gaseous GaCl3(NH3)⁺, doublet, cation of: amminetrichlorogallium
functional: ωB97X-D3(BJ)
widest Cl–Ga–N angle: 111 deg